{"compound": "low-cristobalite SiO2 (101) facet terminated by single silanols at 4.9/nm²", "system": "C atom (in a molecule with no bond to the surface; bonded to 3 H and C; one of 2 alike) of intact adsorbed HNEt2, coverage 0.61 per nm²", "method": "r2SCAN ΔSCF on r2SCAN+rVV10 geometries", "remark": "its lab check passed, but had no case like this; at best metastable, as a reacted form is lower", "core-level C 1s binding energy (from the vacuum level of the adsorbate-free surface, calibrated to one measured line) [eV]": 290.50}
{"compound": "amorphous Ga-Zn-O with Ga:Zn = 2:1", "system": "Ga atom (neighbours O at 1.80, 1.87, 1.88 and 1.88 Å; nearest metal Ga at 2.87 Å; 2.11 Å from the defect) at an O vacancy (charge +2; the missing O was bonded to 2 Ga and 2 Zn; nearest metals Ga at 2.1 Å, Zn at 2.2 Å, Ga at 2.4 Å, Ga at 3.5 Å and Zn at 3.5 Å)", "method": "LAK on r2SCAN geometries", "remark": "such values missed their lab check; a learned potential made the glass; includes a lasting rearrangement of the glass", "quadrupole coupling C_Q of ⁷¹Ga [MHz]": 28.8, "field-gradient asymmetry η": 0.79}
{"compound": "ligand-exchange intermediate for MoOF4(g) + Al(C2H5)3(g) → MoO(C2H5)F3(g) + Al(C2H5)2F(g)", "system": "singlet, with both the old and the new bonds", "method": "PBE0-D3(BJ)//ωB97X-D3(BJ) (ωB97X-V for some structures)", "remark": "not checked against measurements", "enthalpy at 298 K relative to the separated reactants [kJ/mol]": -65.2}
{"compound": "cubic strontium titanate", "system": "substitutional Er on the Ti site", "method": "DD-RSH-CAM", "remark": "this method missed its lab check", "highest stable charge [e]": 1, "lowest stable charge [e]": -1}
{"compound": "an extra W atom in amorphous Ta3N5", "system": "charge +6, Fermi level at mid-gap, mean over cells' lowest sites", "method": "PBEsol on r2SCAN geometries", "remark": "not checked against measurements; a learned potential made the glass; the glass settled further in some cells; this method may prefer other sites", "solution energy (against bulk W) [eV]": -4.16, "solution energy (against a free W atom) [eV]": -13.31}
{"compound": "3C-silicon carbide", "space_group": "F-43m, cubic", "system": "Si interstitial, net spin 1 μB at charge +1 and 0 μB at charge 0", "method": "DD-r2SCAN", "remark": "one charge is never the lowest (negative U); such values missed their lab check", "relaxation energy (charge +1, from the geometry of charge 0) [eV]": 0.33, "Huang Rhys factor (charge +1, from the geometry of charge 0)": 4.5, "effective phonon energy (charge +1, along the +1/0 configuration coordinate) [meV]": 65, "relaxation energy (charge 0, from the geometry of charge +1) [eV]": 0.30, "Huang Rhys factor (charge 0, from the geometry of charge +1)": 4.2, "effective phonon energy (charge 0, along the +1/0 configuration coordinate) [meV]": 63}
{"compound": "clean (1-102) face of Al2O3 in the alpha phase", "system": "Br atom (bonded to Al of the surface; accepting an H bond from O) of reacted HBr (split into Br (on Al) and H (on O)), coverage 0.82 per nm²", "method": "r2SCAN on r2SCAN+rVV10 geometries", "remark": "other products may be lower", "Bader charge of Br (ground state) [e]": -0.78, "Bader charge of Br (with the core hole, counting its charge) [e]": 0.04, "adsorbate's gain of Bader electrons with the core hole (which overstates the charge transfer)": 0.18}
{"compound": "non-crystalline InGaZnO4", "system": "In atom (bonded to 6 O; to 5 O without the defect; 2.73 Å from the defect) at interstitial H (charge +1; as a hydroxyl; nearest metals Ga at 2.6 Å, In at 2.7 Å, In at 2.7 Å, Ga at 3.0 Å and Zn at 3.4 Å)", "method": "LAK on r2SCAN geometries", "remark": "such values missed their lab check, which had only other elements; a learned potential made the glass; includes a lasting rearrangement of the glass", "quadrupole coupling C_Q of ¹¹⁵In [MHz]": -280}
{"compound": "bare monoclinic HfO2(001) substrate", "system": "ordered monolayer of the carboxylic acid C12H24O3 (R-COOH → RCOO* + H*, R = 11-hydroxyundecyl, H* on a surface anion)", "method": "BEEF-vdW on rev-vdW-DF2 geometries", "remark": "this kind of calculation missed its lab check; at one density or more, includes a rearrangement of the surface", "packing density with the lowest energy per molecule (out of 2.53 and 3.79) [molecules/nm²]": 2.53}
{"compound": "H interstitial close to the Ge(001)/GeO2 interface", "system": "1.9 Å into the amorphous GeO2 from interface 2, bonded to 1 O at charge +1, bonded to 1 Ge at charge -1, Fermi level at the VBM of Ge, against H2 molecules", "method": "DFT (r2SCAN)", "remark": "one site in one model; not checked against measurements", "formation energy (charge +1) [eV]": -0.19}
{"compound": "bare (111)-oriented copper surface", "system": "surface Cu atom (bonded to 9 Cu, and to Cl of the adsorbate; level with the adsorbate-free surface's top heavy atom; one of 2 alike) beside intact adsorbed CCl4, coverage 1.14 per nm²", "method": "r2SCAN on r2SCAN+rVV10 geometries", "remark": "at best metastable, as a reacted form is lower", "Bader charge of Cu (ground state) [e]": 0.05, "Bader charge of Cu (with the core hole, counting its charge) [e]": 0.54}
{"compound": "zinc-blende SiGe", "space_group": "F-43m", "system": "P on Si's site next to a vacancy of Ge, an ordered alloy, net spin 0 μB at charge -1 and 1 μB at charge -2", "method": "HISS", "remark": "the same atoms are lower as another defect; a lower electronic state was found; such values missed their lab check", "emission width at 0 K (hole capture at charge -2) [eV]": 0.13}
{"compound": "vapor-phase ligand metathesis of GeH4 with TiCl4 giving GeH3Cl and TiHCl3", "method": "ωB97X-D3(BJ)", "Ge-Cl distance (new bond in the first product) [Å]": 2.15, "Ge-Cl Mayer bond order (new bond in the first product)": 1.01, "Hirshfeld charge on the Ge in the first product [e]": 0.33, "Ti-H distance (new bond in the second product) [Å]": 1.65, "Ti-H Mayer bond order (new bond in the second product)": 0.97, "Hirshfeld charge on the Ti in the second product [e]": 0.44}
{"compound": "polar Pca2₁ phase of HfO2 with 6.25 cat.% Nd and compensating vacancies on 1.56% of O sites", "system": "(111) film at -2% biaxial strain, one quasi-random Hf30Nd2O63 cell, uniform polarization reversal through the tetragonal structure", "method": "HSE06 on r2SCAN+rVV10 geometries", "remark": "not checked against measurements", "switching barrier [meV per formula unit]": 57.6}
{"compound": "pristine monoclinic ZrO2(-111)", "system": "C atom (bonded to 3 H and In; C-In 2.19 Å) of intact adsorbed InMe3, coverage 0.75 per nm²", "method": "r2SCAN on r2SCAN+rVV10 geometries", "Bader charge of C (ground state) [e]": -0.40, "Bader charge of C (with the core hole, counting its charge) [e]": -1.18, "adsorbate's gain of Bader electrons with the core hole (which overstates the charge transfer)": 0.13}
{"compound": "cluster of 2 silver atoms on the otherwise adsorbate-free (110) face of rutile TiO2", "system": "lowest form found, unreacted with the surface", "method": "HSE06+D3(BJ)//r2SCAN+rVV10", "remark": "the same calculation in r2SCAN+rVV10 missed its lab check; depends on the slab's thickness", "binding energy per atom against free atoms (positive if bound) [eV]": 1.70}